Calculations on cubic Ca<sub>3</sub>AsN with r2SCAN yield an average longitudinal optical (LO) phonon energy of 37 meV. Calculations on Li2BaSiO4 [P63cm] with r2SCAN yield a Li-projected ⟨ω<sub>ph</sub>⟩ of 441 cm⁻¹, a Ba-projected ⟨ω<sub>ph</sub>⟩ of 95 cm⁻¹, a Si-projected ⟨ω<sub>ph</sub>⟩ of 582 cm⁻¹ and an O-projected ⟨ω<sub>ph</sub>⟩ of 447 cm⁻¹. With r2SCAN+rVV10, we obtain for RbCuThS3 [Cmcm] (at 300 K) a median phonon group velocity (heat-carrying modes, minimum-κ direction) of 1.3 km/s and a median lifetime of heat-carrying phonons along the direction of lowest thermal conductivity of 24 ps. With r2SCAN+U and HSE06, we obtain for ZnFeSnF<sub>6</sub> [No. 5] (remark: signs depend on the cell's orientation) a piezoelectric coefficient e34 of 0.61 C m⁻² and a piezoelectric coefficient e36 of -0.07 C m⁻².